Simulation summary

Calculations on ordered SnS0.6Se1.4 (Cm) ([010], [100] shear strain component = +2.4%) with PBE+D3(BJ) yield a ⟨dNN⟩ of 2.645 Å, a minimum first-shell distance around Sn of 2.591 Å and a maximum first-shell Sn–neighbour separation r_max of 2.753 Å. With PBE+D3(BJ)-ATM, we obtain for zinc-blende AlN (ε_biax = +2% in the (111) plane) a wavenumber of the lowest-lying optical phonon at the Brillouin zone centre (negative if imaginary) of 614.7 cm-1. Calculations on CdZnTe2 (R3m) (+1% biaxial strain in the (0001) plane) with PET-OMat-S (machine-learned potential) yield an atomic volume of 33.3 Å³/atom. With PET-OMat-S (machine-learned potential), we obtain for AlFeBi2O6 (R3) (ε_biax = +1% in the (0001) plane) (remark: not the ground state) an atomic volume of 12.3 Å³/atom. With DFT-PBE, we obtain for PbZnNi2 (Fm-3m) a density of states N(E) averaged over approximately EF ± 0.2 eV of 0.540 states/eV per atom and a mean magnitude of the group velocity on the Fermi surface of 5.988 10⁵ m/s. Calculations on Hg3Mg3Se2Te4 (P3m1) with DFT (LDA) (remark: doubtful: it includes the strain energy of another functional's geometry) yield a formation enthalpy of -0.58 eV/atom. With Tersoff (force field), we obtain for ordered Ge0.9Si0.1 (I-4m2) ([100], [001] shear strain component = +2.25%) (remark: without LO-TO splitting) a top zone-centre optical mode of 434 cm-1. With PET-OMAD-S (machine-learned potential), we obtain for ordered Ga0.5Al0.5P (P3m1) (uniaxially strained by +2% along [1-100]) a ΔE vs. the undeformed cell of 2.785 meV atom⁻¹ and a stress along the uniaxial loading direction (positive for tension) of 2.257 GPa. Calculations on YGa5N6 (C2/m) with DFT-PBE yield an average nearest-neighbor distance at the 6-coordinate Ga site of 2.187 Å. With DFT-PBE, we obtain for FeDyBa3S6 (R-3c) a formation enthalpy of -1.97 eV/atom. In the lab, ZnS (zincblende, F-43m) shows a formation enthalpy of -205 kJ/mol (298 K). With DFT-r2SCAN, we obtain for ZnS (P6_3mc) (starting from P63mc structure 1) a formation enthalpy of -0.98 eV/atom. With PET-OMat-S (machine-learned potential), we obtain for Mg3YSi2 (P6/mmm) a bulk modulus B0 of 59 GPa. With DFT-r2SCAN, we obtain for ordered CdSe0.5Te0.5 (R3m) a relative total energy (P-3m1 phase taken as zero) of -135.6 meV atom⁻¹. Calculations on Sn5MgO6 (Cm) with DFT (LDA) yield an electron effective mass of 0.33 m_0. Calculations on Pd (Fm-3m) (-3% biaxial strain in the (110) plane, other dimensions held) with DFT-r2SCAN yield a density of states N(E) averaged over approximately EF ± 0.2 eV of 1.903 states/eV per atom, a mean magnitude of the group velocity on the Fermi surface of 3.160 10⁵ m/s, a ΔE vs. the undeformed cell of 37.52 meV atom⁻¹ and an average of the two in-plane principal stresses (tension taken as positive) of -14.61 GPa. Calculations on elpasolite LaLiCs2Cl6 with DFT-r2SCAN (remark: without LO-TO splitting) yield a top zone-centre optical mode of 275 cm-1.